Calculations on Ge3WN4 [P63] with DFT-r2SCAN yield a calculated lowest direct bandgap of 1.71 eV. Calculations on V$_9$Ni$_2$Si [P-3c1, no. 165] with DFT-r2SCAN yield a theoretical density of 6.67 g/cm3, a decomposition energy (negative if stable) of 2 meV/atom, a cohesive energy E$_c$ of 4.95 eV/atom and a N(E$_F$) of 1.02 per eV per atom.